DFT results

According to HSE06 ΔSCF on r2SCAN+rVV10 geometries, a Cl atom (bonded to Mo; 4.0 Å above the adsorbate-free surface's top heavy atom) of intact adsorbed MoOCl4 on bare, unpassivated (-111) surface of the monoclinic polymorph of HfO2 (coverage 0.76 per nm²) (remark: its lab check passed, but had no case like this; less sure, as electrons probably drifted into a level that the hole pulls down) has a core-level Cl 2p3/2 binding energy (from the vacuum level of the adsorbate-free surface, calibrated to one measured line) of 203.92 eV.